Computed values

monoclinic zirconium oxide [P21/c], Cl-Ta pair (Cl(O)–Ta(Zr)), charge state -2, at the O site coordinated by 3 Zr at 2.05–2.16 Å | r²SCAN (remark: such values missed their lab check, which had only other elements) | Zr 3d XPS binding energy shift from the pristine host (initial-state approximation, one atom 2.9 Å away from the defect center): -0.35 eV | initial-state Zr 3d BE shift vs. pristine bulk (one atom at 3.6 Å from the defect center, lower-valued of 2 distinct environments there): -1.82 eV | Zr 3d BE shift vs. defect-free bulk in the initial-state approximation (single atom 3.6 Å from the defect centre, higher-valued of 2 environments at this distance): -0.07 eV | Zr 3d XPS binding energy shift from the pristine host (initial-state approximation, one atom 4.0 Å away from the defect center): -0.88 eV | Zr 3d XPS binding energy shift from the pristine host (initial-state approximation, one atom 4.1 Å away from the defect center): -1.13 eV
zircon-type ZrSiO4, F-vacancy pair (F(O)–Va(O)), q = +3 | r²SCAN (remark: such values missed their lab check, which had only other elements) | Zr 3d XPS binding energy shift from the pristine host (initial-state approximation, one atom 3.0 Å away from the defect center): 0.79 eV | Zr 3d XPS binding energy shift from the pristine host (initial-state approximation, one atom 3.1 Å away from the defect center): 0.91 eV | Zr 3d XPS binding energy shift from the pristine host (initial-state approximation, one atom 3.7 Å away from the defect center): 0.61 eV | Zr 3d XPS binding energy shift from the pristine host (initial-state approximation, one atom 3.8 Å away from the defect center): 0.90 eV | Zr 3d XPS binding energy shift from the pristine host (initial-state approximation, one atom 4.9 Å away from the defect center): 1.10 eV
hafnium zirconate [Pc], C-W pair (C(O)–W(Hf)), polar orthorhombic polymorph, (001) planes occupied alternately by hafnium and zirconium, defect of net charge 0 at the oxygen position 2.04 to 2.13 Å from 2 Hf and 2.17 Å from 1 Zr | r²SCAN (remark: such values missed their lab check, which had only other elements) | Zr 3d XPS binding energy shift from the pristine host (initial-state approximation, one atom 2.9 Å away from the defect center): -0.20 eV | Zr 3d XPS binding energy shift from the pristine host (initial-state approximation, one atom 3.4 Å away from the defect center): 0.16 eV